According to DFT-r2SCAN, Al3Ge2Mg3Pd (P-62m) has a formation energy per atom of -0.39 eV atom⁻¹.

According to DFT-HSE06, a (110) slab of Hf3InTi (Cmcm) (8.1 Å film) has an electron work function of 3.75 eV.

According to DFT-r2SCAN, Pd13Sn2 (P-1) has a cell length a of 4.819 Å, a lattice parameter b of 6.268 Å, a lattice parameter c of 8.370 Å, a calculated density of 11.61 g/cm3, an average distance from each atom to its closest neighbor of 2.777 Å and a minimum nearest-neighbour distance of 2.773 Å.

At the mBEEF level, ZnGa4As4S (R3m) (remark: doubtful: it includes the strain energy of another functional's geometry) shows a formation energy per atom of -0.50 eV atom⁻¹.

According to DFT-HSE06, a Re_Zr center in reidite (O4SiZr) (1 in 8) (remark: doubtful: it includes the strain energy of another functional's geometry) has a substitution energy E_sub of 9.57 eV.

According to DFT-r2SCAN, Ta2Co3Au2 (R-3m) (remark: doubtful: a missing or small moment may come from starting with too little spin, or none) has an electronic density of states near the Fermi level (within about 0.4 eV) of 0.727 states/eV per atom.

According to DFT-HSE06, As substituting for S (site 4 of 4) in Pb6SnS7 (Immm) (1 in 14) (remark: doubtful: it includes the strain energy of another functional's geometry) has a substitution energy E_sub of 1.37 eV.

According to r2SCAN+D3(BJ), a Va_As^× center in AsBeNa (P63/mmc) (54-atom cell) has a net magnetic moment of the simulation cell (spin only) of 1 μ_B and a highest spin magnetic moment among all atomic sites of 0.038 μ_B.

According to DFT-r2SCAN, AgHf (P4/nmm) has a cell length a of 3.421 Å, a lattice parameter c of 6.602 Å, a calculated density of 12.31 g/cm3, an average distance from each atom to its closest neighbor of 2.880 Å and a minimum nearest-neighbour distance of 2.853 Å.

According to DFT-r2SCAN, Y8C4Bi (C2/m) has a cell length a of 17.55 Å, a lattice parameter b of 3.647 Å, a lattice parameter c of 11.97 Å, a calculated density of 5.563 g/cm3, an average distance from each atom to its closest neighbor of 2.553 Å and a ∠(a, c) of the conventional cell of 131.0 deg.

At the DFT-r2SCAN level, a (100) slab of AlMn2Si (I4/mmm) (3.7 Å film) shows a highest spin magnetic moment among all atomic sites of 3.638 μ_B.

According to DFT-HSE06, a Ta_Zr center in O6SrTeZr (P312) (1 in 6) (remark: doubtful) has a net magnetic moment of the simulation cell (spin only) of 0.500 μ_B and a highest spin magnetic moment among all atomic sites of 0.170 μ_B.